We ran DFT-HSE06 on A-type lanthanum(III) oxide (+1.5% [1-100]/[0001] shear strain) and found that its calculated band gap is 5.26 eV. When unstrained La2O3 (P-3m1) is measured, the band gap is 6.0 eV (approximate). We ran DFT-PBEsol on AlInPSb (P2_1/m, monoclinic) (biaxially strained by -2% in the (001) plane) and found that its calculated band gap is 0.00 eV.